DFT results

Ca3Pd6Sn2Pb in C2/m | BEEF-vdW (remark: doubtful: it includes the strain energy of another functional's geometry) | energy of mixing from CaPd2Sn and CaPd2Pb in the R-3m structure 11.20 meV/atom